Simulation summary

At the TASK on r²SCAN geometries level, P-4m2 GaAlAs₂ doped with 1.4×10²¹ cm⁻³ Be (12.5% of the Ga sites) (ordered alloy, periodic array of neutral dopants, at the undoped r2SCAN lattice, no spin-orbit coupling) (remark: not checked against measurements) shows a dopant scattering strength for holes 0.23 eV from the band edge at scattering vector 0.78 Å⁻¹, as rms matrix element times cell volume of 23 eV Å³. According to r2SCAN meta-GGA, the Be–B complex (Be_Ga–B_Ga) in wurtzite GaN in P6₃mc, hexagonal (net spin 1 μB at charge 0 and 0 μB at charge -1) (remark: the pair isn't bound at some charges; from an extrapolated curve; such values missed their lab check) has a reorganization energy in charge state 0, from the optimized geometry of charge state -1 of 0.81 eV and a SHR in charge state 0, from the geometry of charge state -1 of 19. At the rev-vdW-DF2 level, the reaction Al(CH3CH(CH2)CH3)(acac)* → Al(CH3CH(CH2)CH3)* + acac* on Al/Cu-terminated θ-CuAl2(101) (acac: acetylacetonate) shows an Al-O separation at the saddle point for the dissociating bond of 2.71 Å, a magnitude of the TS imaginary frequency with the slab atoms held fixed of 64 1/cm, a net QTAIM charge on the adsorbate in the transition state of -0.56 e and a ZPE difference between transition state and initial state of -0.03 eV. At the transition-state theory with Eckart tunneling on ωB97M-V//ωB97X-D3(BJ) level, the gas-phase abstraction Rh(MeCp)(chd) + O → Rh(cyclo[CH2CHCHCHCHCH])(MeCp) + OH (chd: 1,3-cyclohexadiene) (remark: not checked against measurements; in ωB97M-V at 300 °C it's limited by collisions, so only an upper bound; overstated, as the saddle lies below the reactants; the pair may be trapped as a complex) shows a base-10 logarithm of the high-pressure-limit probability of reaction per collision at 100 °C of 0.0, a base-10 logarithm of the high-pressure-limit probability of reaction per collision at 200 °C of 0.0, a base-10 logarithm of the high-pressure-limit probability of reaction per collision at 300 °C of 0.0 and a base-10 logarithm of the high-pressure-limit probability of reaction per collision at 400 °C of 0.0. At the r²SCAN ΔSCF on r²SCAN+rVV10 geometries level, a C atom (in C4F2; bonded to F and C, and to 3 Ta of the surface) of reacted hexafluorobutadiene (split into 4 × F (on Ta) and C4F2 (on Ta)) on adsorbate-free Ta (110) facet (coverage 0.81 per nm²) (remark: not checked against measurements; other products may be lower) shows a work-function-corrected C 1s BE shift (adsorbate-free surface Φ added) relative to C bonded to 2 F and C in gas-phase C₄F₆ of -6.06 eV, an initial-state term of ΔEB(C 1s) relative to C bonded to 2 F and C in gaseous C₄F₆ (adsorbate-free work function φ added to the surface EB) of -2.51 eV and a final-state part of ΔBE(C 1s) vs. C bonded to 2 F and C in C₄F₆(g) (work function Φ of the adsorbate-free surface added) of -3.55 eV. At the HSE06 on r²SCAN geometries level, a Ga atom (bonded to 5 O; 3.90 Å from the defect) at an O vacancy with one H 3.3 Å away (charge -1; as H on metal; the missing O was bonded to 3 In and 1 Zn; the metals nearest to the vacant site are In at 1.7 Å, In at 2.1 Å, In at 2.5 Å, In at 2.7 Å and Zn at 3.7 Å) in amorphous phase of In-Ga-Zn-O with 3:1:2 cation stoichiometry (remark: such values missed their lab check; a learned potential made the glass; it may ionize in a larger cell; metals trap two of the electrons, and in HSE06 such forms are almost never as stable as charge +1) shows a ⁷¹Ga C_Q of -20.9 MHz. According to HSE06 hybrid DFT, an O vacancy near the interface of Al2O3 on In-terminated InP(001) (0.1 Å into the amorphous Al2O3 from interface 1, the upper cation-terminated (001) face of InP against Al2O3, at a site bonded to 1 Al + 2 In, Fermi level at the VBM of InP, against O2 molecules) (remark: one site in one model; includes a wider rearrangement of the stack; not converged with the cell's size; not checked against measurements) has a formation energy for a defect charge of +1 of 4.09 eV. According to optB86b-vdW on r²SCAN geometries, substitutional Pt on the N site in Ta₄N₃ in I4/mmm, tetragonal (vacancy-ordered rock-salt structure, the lowest of the inequivalent sites) (remark: not checked against measurements) has a defect formation energy of dissolved Pt, chemical potentials set by bulk Pt and N₂ of 6.81 eV.